DFT results

HfZr3N4 (P-6m2), neutral N vacancy (next to 6 Zr), 32-atom cell, from the pure elements | DFT (r2SCAN) | E_f: 3.77 eV